First-principles data

When Nd3Te4 (I-43d) is measured, a = 9.43 Å (Th3P4 type). According to revPBE+D3, Nd₃Te₄ (I4̄3d) has a cell length a of 9.361 Å.
According to rVV10, cristobalite-type boron phosphate has an E_form of -2.34 eV atom⁻¹.
According to r2SCAN0, sodium triborate (P2₁/c) has a theoretical Eg^dir of 8.23 eV.
According to rev-vdW-DF2, ulexite (NaCaB₅O₆(OH)₆·5H₂O) has an E_form of -1.69 eV atom⁻¹.